DFT results

r²SCAN+rVV10//rev-vdW-DF2 predicts that Al(C2H5)2Cl(a) → Al(C2H5)Cl(a) + C2H5(a) at the Al-terminated Ni2Al3(10-11) surface (remark: the same calculation in rev-vdW-DF2 missed its lab check) has a transition-state energy relative to the adsorbed reactant of 0.16 eV and a saddle-point energy with respect to the gaseous reactant of -1.75 eV.
rev-vdW-DF2 gives the reaction Cu(P(CH3)3)(Cp)* → Cu(P(CH3)3)* + (Cp)* on Al/Cu-terminated θ-CuAl2(101) (remark: this method missed its lab check; a bond is so stretched that an adsorbate may be little more than its pieces; the saddle has no imaginary mode on a rigid slab) a transition-state energy relative to the adsorbed reactant of 0.06 eV.
RPBE//rev-vdW-DF2 gives the reaction Ru(chd)(CO)3* → Ru(cyclo[CH2CHCHCHCHCH])(CO)3* + H* on Al-terminated RuAl(100) precovered with 1.2 chd per nm² (1.61 nm² cell, chd: 1,3-cyclohexadiene) (remark: the reactant is unbound in this method, so this means little) a transition-state energy relative to the adsorbed reactant of 1.34 eV.
optB88-vdW//rev-vdW-DF2 gives the reaction AlCpI2* → AlI2* + (Cp)* on Al/Rh-terminated RhAl(110) (remark: the same calculation in rev-vdW-DF2 missed its lab check; an adsorbate's ring lies on the surface, and has nearly left its metal; the barrier may be far too high, as the path may not begin at the reactant's lowest pose; only an estimate, as no saddle converged) a transition-state energy relative to the adsorbed reactant of 0.33 eV.
r²SCAN+rVV10//rev-vdW-DF2 predicts that SiClI* dissociation to SiCl* + I* on the CoSi2(110) surface exposing both Co and Si (remark: the same calculation in rev-vdW-DF2 missed its lab check) has a transition-state energy relative to the adsorbed reactant of 0.29 eV.
optB88-vdW//rev-vdW-DF2 gives the dissociation of adsorbed SiIN(CH3)2 to adsorbed N(CH3)2 and SiI on Si-terminated HfSi(210) (lattice constants b < c < a) (remark: the same calculation in rev-vdW-DF2 missed its lab check) a transition-state energy relative to the adsorbed reactant of 0.82 eV.
r²SCAN+rVV10//rev-vdW-DF2 predicts that CH3CH(CH3)OH(ads) → CH3CH(CH3)O(ads) + H(ads) on acetylacetonate-covered Rh(111) (1.9 ligands/nm²) (1.57 nm² cell, acac: acetylacetonate) (remark: the same calculation in rev-vdW-DF2 missed its lab check on clean surfaces' barriers; the barrier may be too high, as the path starts above the reactants' lowest state; the slab's lower magnetic state isn't used) has a transition-state energy relative to the adsorbed reactant of 1.18 eV.
r²SCAN+rVV10//rev-vdW-DF2 gives the reaction MoCp(CO)2(NO)* → MoCp(CO)2* + NO* on Mo(321) precovered with 6.6 CO per nm² (cell cross-section 1.67 nm^2) (remark: the same calculation in rev-vdW-DF2 missed its lab check on clean surfaces' barriers; the saddle has no imaginary mode on a rigid slab; the layer rearranges into a higher form than its reference, and a lower one may exist) a transition-state energy relative to the adsorbed reactant of 0.96 eV and a saddle-point energy with respect to the gaseous reactant of -4.55 eV.
optB88-vdW//rev-vdW-DF2 gives BHOC(CH3)(CHC(CH3)(O))* → BH* + acac* on Pt(111) (acac: acetylacetonate) (remark: the same calculation in rev-vdW-DF2 missed its lab check) a transition-state energy relative to the adsorbed reactant of 1.09 eV.
r²SCAN+rVV10//rev-vdW-DF2 predicts that the reaction SiH3N(CH3)2* → SiH2N(CH3)2* + H* on Si-terminated IrSi(011) (axes b < a < c) precovered with 7.6 Si per nm² (1.57 nm² cell) (remark: the same calculation in rev-vdW-DF2 missed its lab check on clean surfaces' barriers) has a transition-state energy relative to the adsorbed reactant of 0.23 eV and a saddle-point energy with respect to the gaseous reactant of -0.86 eV.
r²SCAN+rVV10//rev-vdW-DF2 gives loss of the CH3N(CH3)CH2CHN(CH3)CH3 ligand from adsorbed Co(CH3N(CH3)CH2CHN(CH3)CH3)Cl2, giving CoCl2* + CH3N(CH3)CH2CHN(CH3)CH3*, on Co(0001) (remark: the same calculation in rev-vdW-DF2 missed its lab check; its magnetic state may differ from rev-vdW-DF2's) a transition-state energy relative to the adsorbed reactant of 0.29 eV.
rev-vdW-DF2 predicts that the reaction TiCpCl3* → TiCl3* + (Cp)* on Si-terminated C54-TiSi2(111) precovered with 13.9 H per nm² (1.36 nm² cell) (remark: this method missed its lab check on clean surfaces' barriers; the surface itself rearranges; may include a further rebuilding of the surface; the path may rise further; a lower path may have been missed; only an estimate, as no saddle converged) has a transition-state energy relative to the adsorbed reactant of 1.97 eV and a saddle-point energy with respect to the gaseous reactant of 1.39 eV.
RPBE//rev-vdW-DF2 gives the dissociation of adsorbed O2 into 2 O adatoms on Si-terminated tetragonal WSi2(112) at an initial O coverage of 12.9 nm⁻² (cell cross-section 1.24 nm^2) (remark: the surface itself rearranges; the layer rearranges into a higher form than its reference, and a lower one may exist; it may split as it lands; may include a further rebuilding of the surface) a transition-state energy relative to the adsorbed reactant of 0.54 eV.
r²SCAN+rVV10//rev-vdW-DF2 predicts that the reaction IrF6* → IrF5* + F* on Al/Ir-terminated IrAl(110) precovered with 7.8 H per nm² (1.02 nm² cell) (remark: the same calculation in rev-vdW-DF2 missed its lab check on clean surfaces' barriers; the layer rearranges into a higher form than its reference, and a lower one may exist; an adsorbed state may be short-lived) has a transition-state energy relative to the adsorbed reactant of 0.01 eV.
rev-vdW-DF2 gives the reaction Al(CH3CH(CH2)CH3)(iPr-amd)* → Al(iPr-amd)* + CH3CH(CH2)CH3* on Al-terminated NiAl(100) (iPr-amd: N,N'-diisopropylacetamidinate) (remark: this method missed its lab check) a transition-state energy relative to the adsorbed reactant of 1.44 eV.
optB88-vdW//rev-vdW-DF2 gives the reaction Pt(CH3)3(Cp)* → Pt(CH2)(CH3)2(Cp)* + H* on Si-terminated PtSi(011) (axes b < a < c) precovered with 15.8 Si per nm² (cell cross-section 1.58 nm^2) (remark: the same calculation in rev-vdW-DF2 missed its lab check on clean surfaces' barriers; the search may have missed a lower arrangement of the layer) a transition-state energy relative to the adsorbed reactant of 1.77 eV and a saddle-point energy with respect to the gaseous reactant of 0.99 eV.